First-principles data

crystal & space group & system & theory & remark & result \\
\hline
BNi$_{6}$Si$_{2}$ & #157 & neutral antisite B on the Ni sublattice (12-fold site), 27-atom host supercell & r2SCAN & doubtful: the result may have an error that comes from the set-up or the analysis & mean outward shift of the defect site's first shell of neighbours 0.105 Å \\
Bi$_{2}$Cl$_{2}$STe & #156 & - & rVV10 & - & computed widest gap near the Fermi level 0.926 eV; computed gap between filled and empty levels 0.926 eV \\
Cs$_{2}$PdTe$_{2}$ & #71 & (010) slab, film 16.4 angstroms in thickness & r2SCAN & - & electron affinity 3.3 eV \\
AuBr$_{3}$Fr$_{4}$ & #65 & Ag atom occupying an Au lattice site, substituted fraction x = 1/4 & RS-DDH & - & computed widest gap near the Fermi level 3.794 eV; computed gap between filled and empty levels 3.794 eV \\
HfPdZn$_{4}$ & #123 & - & PBEsol & - & formation energy -0.3 eV/atom \\
V2RhPd2 & I4/mmm & (101) surface, 8.0 Å film & r2SCAN & doubtful & density of states within about 0.2 eV of the Fermi level 0.802 states/eV per atom; spin polarisation near the Fermi level 4.45 %; largest spin moment on one atom 2.047 μB \\
GaSbTe$_{3}$ & #2 & neutral antisite Ga on the Te sublattice (site 3 of 3), relative to the pure elements, supercell of 30 atoms & vdW-DF3-opt2 & doubtful: it includes the strain energy of another functional's geometry & formation energy 0.6 eV \\
hcp Ni & #194 & substitutional Ir dopant, substituted fraction x = 1/36 & PBEsol & doubtful & net spin moment of the cell 23.54 μB \\
Co$_{2}$P$_{2}$Ti & #164 & (11$\bar{2}$0) slab, film 7.2 angstroms in thickness & BEEF-vdW & - & work function 4.8 eV \\
Cd$_{3}$S$_{2}$Se & #186 & (10$\bar{1}$0) slab, film 3.6 angstroms in thickness & HSE12s & - & computed smallest direct gap 2.816 eV \\
AlAs$_{2}$Ga$_{3}$P$_{2}$ & #6 & neutral interstitial Li atom, 32-atom host supercell & LDA & - & computed widest gap near the Fermi level 1.172 eV; computed gap between filled and empty levels 0.000 eV \\
CrCuNi$_{14}$ & #123 & neutral interstitial N atom, relative to the pure elements, supercell of 32 atoms & PET-OMat-S (machine-learned potential) & - & formation energy 0.4 eV \\